Calculated properties

With r2SCAN, we obtain for NdMnSi (P4/nmm) a ρ_calc of 5.99 g/cm³, a formation energy with respect to competing phases of -61 meV/atom and an electronic DOS g(E_F) of 0.18 per eV per atom.
Calculations on Ba(OH)Cl·2H2O (P4/nmm) with PBEsol yield a ρ_calc of 3.20 g/cm³.
Calculations on NdZn (Pm-3m) with r2SCAN yield a ρ_calc of 7.05 g/cm³, a formation energy with respect to competing phases of -15 meV/atom and an electronic DOS g(E_F) of 1.05 per eV per atom.
With PBEsol, we obtain for SbO2F (P21/c) a ρ_calc of 5.35 g/cm³.
With r2SCAN, we obtain for CuInP2Se6 (P-31c) a ρ_calc of 4.81 g/cm³, a formation energy with respect to competing phases of 15 meV/atom and a cohesive energy of 3.12 eV atom⁻¹.
With PBEsol, we obtain for NdSn5Sb4 (R-3m) a ρ_calc of 6.90 g/cm³ and an electronic DOS g(E_F) of 0.60 per eV per atom.
With r2SCAN, we obtain for Cs2Cd3Te4 (Ibam) a ρ_calc of 5.21 g/cm³ and a cohesive energy of 2.41 eV atom⁻¹. When Cs2Cd3Te4 (phase not stated) is measured, the density is 5.54 g/cm³.
Calculations on Ba2CuTaO6 (Fm-3m) with r2SCAN yield a ρ_calc of 7.79 g/cm³ and a cohesive energy of 5.90 eV atom⁻¹.
With r²SCAN+rVV10, we obtain for RbZrS2 (R-3m) a ρ_calc of 4.27 g/cm³, a formation energy with respect to competing phases of 25 meV/atom, a cohesive energy of 4.99 eV atom⁻¹ and an electronic DOS g(E_F) of 0.41 per eV per atom.
Calculations on TcAl4 (Im-3m) with r2SCAN yield a ρ_calc of 3.56 g/cm³, a formation energy with respect to competing phases of 215 meV/atom, a cohesive energy of 4.31 eV atom⁻¹ and an electronic DOS g(E_F) of 0.43 per eV per atom. As measured, TcAl4 (phase not stated) has a density of 4.723 g/cm³ (X-ray).
Calculations on P4S4 (Cmc21) with r²SCAN+D4 yield a ρ_calc of 2.02 g/cm³. Experimentally, P4S4 (α, C2/c) has a density of 2.22 g/cm³ (290 K, monoclinic).
Calculations on NaBaBi (F-43m) with r²SCAN+rVV10 yield a ρ_calc of 4.80 g/cm³, a formation energy with respect to competing phases of 100 meV/atom and a cohesive energy of 2.84 eV atom⁻¹.
Calculations on LiMnRuBr6 (C2) with r²SCAN+U+rVV10 yield a ρ_calc of 4.67 g/cm³ and a formation energy with respect to competing phases of 6 meV/atom.
Calculations on LiPtAl2 (Fm-3m) with r2SCAN yield a ρ_calc of 7.69 g/cm³, a cohesive energy of 4.50 eV atom⁻¹ and an electronic DOS g(E_F) of 0.23 per eV per atom.
Calculations on Eu4Ti3O10 (I4/mmm) with r2SCAN yield a ρ_calc of 7.15 g/cm³, a formation energy with respect to competing phases of 5 meV/atom, a cohesive energy of 6.43 eV atom⁻¹ and an electronic DOS g(E_F) of 0.40 per eV per atom.
Calculations on KV4O8 (C2/m) with r²SCAN+U yield a ρ_calc of 4.22 g/cm³ and a formation energy with respect to competing phases of 3 meV/atom.